Q: What does DFT (r2SCAN) give for H_i near the HfO2/GaAs(110) interface (1.7 Å into the amorphous HfO2 from interface 2, the lower (110) face of GaAs against HfO2, bonded to 1 O at charge +1, bonded to 1 Ga + 1 Hf at charge -1) (remark: one site in one model; its depth differs with its charge; the same calculation in HSE06 missed its lab check)?
A: The (+1/-1) charge transition level above the VBM of GaAs is 0.59 eV.

Task: estimate the TASK result for interstitial H near the interface of Al2O3 on As-terminated GaAs(001) (7.3 Å into the GaAs from interface 2, the lower As-terminated (001) face of GaAs against Al2O3, bonded to 1 As + 1 Ga at charge +1, bonded to 1 Ga at charge -1) (remark: one site in one model; a metastable level in HSE06; its depth differs with its charge; the same calculation in HSE06 missed its lab check).
Answer: (0/-1) charge transition level above the VBM of GaAs 0.50 eV